DFT results

crystal & system & functional & remark & log10 of the equilibrium fractional coverage by the intact molecule at 250 °C, ignoring reactions \\
\hline
amorphous SiO2 with 4.1×10¹⁴ OH/cm² & tetrakis(ethylmethylamido)hafnium adsorbed on a full inhibitor layer of bis(dimethylamino)dimethylsilane (bound by SiMe2(NMe2)2 + H* → SiC4H12N* + C2H7N; 2.1 per nm²), in-plane cell area 1.45 nm², pressure of the gas 10 Pa & transition-state theory on rev-vdW-DF2//r2SCAN+rVV10 & not checked against measurements; one patch of a glass that a learned potential made; the slab has a lower form; with estimated vibrations & -10.5 \\
Ru(0001) (clean surface) & bis(ethylcyclopentadienyl)ruthenium adsorbed on a full inhibitor layer of methanethiol (bound by MeSH → CH3S* + ½ H2; 6.3 per nm²), in-plane cell area 1.57 nm², pressure of the gas 10 Pa & transition-state theory on r2SCAN+rVV10 & not checked against measurements; with estimated vibrations & -8.6 \\
W(110) (clean surface) & acetic acid adsorbed, in-plane cell area 1.13 nm², pressure of the gas 10 Pa & transition-state theory on rev-vdW-DF2//r2SCAN+rVV10 & this method missed its lab check on desorption; the adsorbed molecule has a nearly broken bond & 0.0 \\
a-Si3N4 with 4.3 NH2/nm² and 4.3 NH/nm² & H2 adsorbed on a full inhibitor layer of butanoic acid (bound by nPrCOOH + NH2* → C4H7O2* + NH3; 4.3 per nm²), in-plane cell area 1.16 nm², pressure of the gas 10 Pa & transition-state theory on r2SCAN+rVV10 & this method missed its lab check on layers' densities and losses; one patch of a glass that a learned potential made; the slab has a lower form & -7.6 \\
amorphous TiO2 with 4.1×10¹⁴ OH/cm² & bis(ethylcyclopentadienyl)ruthenium adsorbed on a full inhibitor layer of ethanol (bound by EtOH + OH* → C2H5O* + H2O; 4.1 per nm²), in-plane cell area 1.46 nm², pressure of the gas 10 Pa & transition-state theory on optB88-vdW//r2SCAN+rVV10 & not checked against measurements; one patch of a glass that a learned potential made; with estimated vibrations & -5.6 \\